First-principles data

1. Sc3GaO6 (Ia-3, No. 206): r2SCAN+U formation energy per atom -3.46 eV atom⁻¹
2. CaPt4Si2 (P42/mnm, No. 136): r2SCAN magnetic moment per atom 0.00 μB per atom
3. (001)-oriented ErFe2Co2B surface (Cmm2, No. 35): r2SCAN E_surf 2.24 J/m^2
4. Cu2Ta4O11 (C2/c, No. 15): r2SCAN average volume per atom 12.3 Å³ per atom
5. (111)-oriented Th4AlGe surface (I422, No. 97): r2SCAN+rVV10 E_surf 1.53 J/m^2
6. α-Zn3V2O8: BSE on r2SCAN O K-edge linear dichroism 2.31 Mb, BSE core-exciton binding energy of the first O K-edge peak 2.3 eV
7. MgHg2CdTe4 (I-42m), temperature: 300, grain: 20: Boltzmann equation in PBEsol PBEsol-BTE ⟨κ_lat⟩ at 300 K 1.06 W/(m·K), smallest principal value of the PBEsol BTE lattice thermal conductivity tensor at 300 K 0.88 W/(m·K), κ_L,max/κ_L,min at 300 K from the PBEsol phonon BTE 1.31, PBEsol-BTE average phonon linewidth normalized by frequency at 300 K 4.51 %, coherence fraction κ_C/κ_L at 300 K (PBEsol, BTE) 6.52 %, directionally averaged κ_L at 300 K for 20 nm grains from the PBEsol phonon BTE 0.449 W/(m·K)
8. Sr2Pd2Au15 (R-3m, No. 166): r2SCAN ħω_p (r²SCAN) 5.41 eV, r2SCAN square-wire resistivity ρ (w = 8 nm, T = 300 K) 20.0 μΩ-cm, phonon-limited resistivity at 77 K from the Ziman formula (r2SCAN) 2.97 μΩ-cm, Drude relaxation time at 300 K (r2SCAN) 13.0 fs, phonon-limited temperature coefficient of resistivity α (r2SCAN, 300 K) 0.339 % per K, ρ_max/ρ_min over crystal directions 1.89
9. ScVO2(SeO3)2 (P21/c, No. 14): r2SCAN aa component of the lattice thermal conductivity tensor at 300 K (BTE with r2SCAN force constants) 1.70 W/(m·K), lattice thermal conductivity along the b axis at 300 K (BTE, r2SCAN) 1.30 W/(m·K), κ_L along c at 300 K (r2SCAN-BTE) 1.32 W/(m·K), Λ at κ_cum/κ_L = 0.5 (r2SCAN phonon BTE, 300 K) 15.7 nm, isotropic average of the lattice thermal conductivity tensor at 300 K without isotopic disorder (phonon Boltzmann equation, r2SCAN meta-GGA) 1.45 W/(m·K), Γ_4ph/Γ_total of heat-carrying phonons at 300 K (r2SCAN, BTE) 24.1 %
10. β-PbO (Pbcm): HSE06, on the structure from r2SCAN+rVV10 high-frequency dielectric constant (HSE06) 5.91
11. Sc2SbS (R-3m, No. 166): r2SCAN shear modulus 53 GPa, elastic modulus (E) 131 GPa
12. LiGdTe2 (P3m1, No. 156): r2SCAN (remark: the magnetic order is undecided) maximum local magnetic moment 7.02 Bohr magnetons, saturation magnetic polarisation J_s 0.63 T, E(lowest non-FM order) − E(FM) -1 meV per magnetic atom
13. MgCdSn2P4 (I-4): strained cells' levels (r2SCAN, without spin-orbit coupling) deformation potential constant for holes 1.6 eV
14. Ho3S2 (R-3m): r2SCAN density ρ 7.93 g/cm3, Fermi-level density of states 0.41 per eV per atom
15. HfRhZn (Pnma): r2SCAN+rVV10 formation energy per atom -0.66 eV atom⁻¹
16. (11-20)-oriented CdAl4As4S surface (R3m, No. 160): r2SCAN E_surf 0.76 J/m^2